Computed values

DFT (PBE) run on monoclinic ZrNb₂WN₄ (Cm) finished: mean distance from the W site to its 6 nearest neighbours = 2.203 Å
DFT (PBEsol) run on InAlO3 (R3c) finished: lowest optical phonon at the zone centre (negative if imaginary) = 144.8 cm⁻¹, mean electronic relative permittivity = 4.213
DFT (PBEsol) run on monoclinic Ta₃WC₄ (C2/c) (remark: doubtful: it includes the strain energy of another functional's geometry) finished: energy relative to the C2/m order with 42% unlike pairs = -0.686 meV/atom
DFT (PBEsol) run on monoclinic Zr₂Mo₅CrN₈ (P2/m), under biaxial strain of +3.6% in the (001) plane, other dimensions fixed finished: mean distance to the nearest neighbour = 2.178 Å, shortest distance from Zr to its first shell of neighbours = 2.273 Å, longest distance from Zr to its first shell of neighbours = 2.310 Å